{"formula": "AgZn2InS4", "sg": "Pmn21", "case": "temperature: 900, bands: hse06, carriers: holes, doping: 19", "xc": "strained cells' levels (r2SCAN, without spin-orbit coupling)", "hole deformation potential [eV]": 2.1}
{"formula": "MgIn2N2", "sg": "R-3m", "xc": "strained cells' levels (r2SCAN, without spin-orbit coupling)", "hole deformation potential [eV]": 4.0}
{"formula": "kochkarite (PbBi4Te7)", "sg": "P-3m1", "xc": "strained cells' levels (r2SCAN, without spin-orbit coupling)", "hole deformation potential [eV]": 4.8}
{"formula": "In4Se3S", "sg": "P63mc", "xc": "strained cells' levels (r2SCAN, without spin-orbit coupling)", "hole deformation potential [eV]": 2.7}